{"formula": "monoclinic hafnium oxide", "case": "Br dopant on an O site, charge +1, on the O site with 3 Hf at 2.04 to 2.14 Å, atom: Hf with 6 O at 2.03 to 2.23 Å and 1 Br at 2.69 Å, 2.7 Å from the defect", "xc": "r²SCAN ΔSCF", "remark": "such values missed their lab check, which had only other elements; the frozen core may make Hf's shifts 10 to 20% too large", "Hf 4f core-level shift (CLS) referenced to the ideal bulk crystal [eV]": 0.39, "initial-state contribution to the Hf 4f core-level shift relative to the perfect crystal [eV]": 0.49, "final-state contribution to the Hf 4f core-level shift relative to the perfect crystal [eV]": -0.10}